DFT results

(011) twin plane in monoclinic ZrO2 by r2SCAN meta-GGA (remark: may depend on the cell's size) -> shortest O-O distance 2.48 Å, minimum O–Zr interatomic distance 2.00 Å, shortest Zr-Zr distance 3.29 Å
β-PtO2 (Pnnm) by rev-vdW-DF2 -> minimum O-O distance 2.526 Å, d_min(O-Pt) 2.018 Å, minimum Pt-Pt distance 3.170 Å
Σ5 (310)[001] symmetric tilt grain boundary in rutile TiO2 by r2SCAN meta-GGA (remark: may depend on the cell's size) -> shortest O-O distance 2.50 Å, minimum O–Ti interatomic distance 1.78 Å, shortest Ti-Ti distance 2.95 Å
Ti5O9 (P-1) by rev-vdW-DF2 (remark: open d shells are described poorly without a U) -> minimum O-O distance 2.594 Å, d_min(O-Ti) 1.863 Å, minimum Ti-Ti distance 2.804 Å